TlPdF3 (Pm-3m): calculated and measured properties

### Density
| source | value | notes |
|---|---|---|
| r²SCAN | 7.68 g/cm³ | calculated |
| HSE06 | 7.49 g/cm³ | calculated |
| experiment | 7.67 g/cm³ | perovskite, X-ray |

### Lattice constant a
| source | value | notes |
|---|---|---|
| r²SCAN | 4.273 Å | calculated |
| experiment | 4.301 Å | cubic perovskite |
| experiment | 4.3 Å | perovskite |